Calculated properties

crystal, space group, functional, result
ZnZr8N4, "I4/m, tetragonal", r2SCAN, absorptive part of the interband relative permittivity at 3 eV 11; absorptive part of the interband relative permittivity at 5 eV 7.9
LaZn2Ge2, "I4/mmm, tetragonal", r2SCAN, resistivity–mean free path product along the worst axis 20.3 ×10⁻¹⁶ Ω m²
Y4BiAsTe2, P2/m, r2SCAN+rVV10, resistivity–mean free path product along the worst axis 28.1 ×10⁻¹⁶ Ω m²
SrInSn3, "Pnma, orthorhombic", r2SCAN, mean Sr Bader volume 22.3 Å³; mean In Bader volume 27.7 Å³; mean Sn Bader volume 33.9 Å³
La4MgGa3, P4/mmm, r2SCAN, mean La Bader volume 26.3 Å³; mean Mg Bader volume 23.1 Å³; mean Ga Bader volume 31.2 Å³
Y5Fe2In4, Pbam, r2SCAN, maximum spin moment within an atomic sphere 2.74 Bohr magnetons; stabilization energy of the best altermagnetic state over the best competing magnetic state -79 meV per magnetic atom
SrTiGe3, P63/mmc, r2SCAN, 400–700 nm absorption cross section per volume of a sphere in water in the small-particle limit 12 μm²/μm³; 700–1350 nm absorption cross section per volume of a sphere in water in the small-particle limit 4.8 μm²/μm³
MnFe2CoP2, "Pmc21, orthorhombic", r2SCAN, N(E_F) 0.17 per eV per atom